Calculated properties

At the PET-MAD-S 1.6 (machine-learned potential) level, the sodium gold selenide NaAuSe (P6_3/mmc, no. 194) shows an E_f of -0.6 eV atom⁻¹.
At the DFT (r2SCAN) level, Li2BeSnSe4 (I-4) (at 1 GPa) shows a calculated minimum direct energy gap of 2.371 eV.
At the MVS level, Cs2Ag3I2Br3 (C2/m) (remark: doubtful) shows a directionally averaged hole effective mass (harmonic mean) of 4.668 m0.
At the DFT (r2SCAN) level, Ti2Si2WC5 (P3m1, no. 156) shows an E_f of 0.0 eV atom⁻¹.
At the LAK level, the magnesium cadmium zinc sulfide MgCdZn2S4 (R3m, no. 160) shows a directionally averaged hole effective mass (harmonic mean) of 0.647 m0.
At the DFT (r2SCAN) level, SnGeO3 (P-31m) shows an average electron effective mass of 0.50 m0.
According to MS2, D019 Fe3Ge (P63/mmc) (-2.4% biaxial strain in the (0001) plane) has a net magnetization of 1.6 μB per atom. As measured, unstrained Fe3Ge (Ni3Sn type (D019), P63/mmc) has a saturation moment per atom of 1.65 μB (extrapolated to 0 K).
At the SevenNet-l3i5 (machine-learned potential) level, C14H12N2O4 (P-1, no. 2) (remark: doubtful: it includes the strain energy of another functional's geometry) shows an E_f of -0.3 eV atom⁻¹.
According to PET-OMAD-S (machine-learned potential), In2Ga3P3Sb2 (R3m) (remark: without LO-TO splitting) has a top zone-centre optical mode of 348 cm-1.
According to SevenNet-0 (machine-learned potential), AgCuHgSnTe4 (I-4, no. 82) (+1.5% [100] uniaxial strain) has a total energy per atom referenced to zero strain of 0.391 meV atom⁻¹ and a uniaxial stress (tension positive) of 0.252 GPa.
At the DFT-PBEsol level, NaBeSb (P4/nmm) (remark: doubtful) shows an average high-frequency dielectric constant of 10.36 and an orientationally averaged refractive index in the long-wavelength limit of 3.219.
At the MACE-MPA-0 (machine-learned potential) level, Fe5PtCoNi3 intermetallic (P4mm, no. 99) (-1.6% biaxial strain parallel to (001)) shows an atomic volume of 12 Å³ per atom.